{"compound": "InScSi2O7", "space_group": "No. 5", "method": "DFT (PBEsol)", "harmonic mean of the directional hole effective masses [m0]": 2.221, "G_H [GPa]": 66.87, "Hill-averaged Young's modulus [GPa]": 176.6, "highest Γ-point phonon frequency of the simulation cell [cm-1]": 1127, "ΔH_mix relative to Sc2Si2O7 (C2/m) and In2Si2O7 (C2/m) [meV per atom]": 3.440, "ν_VRH": 0.320}
{"compound": "NbTi2CN2", "space_group": "No. 139", "method": "r2SCAN meta-GGA", "mean density of states in a window of roughly ±0.2 eV centred on E_F [states/eV per atom]": 0.342, "G_H [GPa]": 204.5, "Hill-averaged Young's modulus [GPa]": 499.3, "C11 [GPa]": 560.8, "C12 [GPa]": 212.9, "C13 [GPa]": 121.5}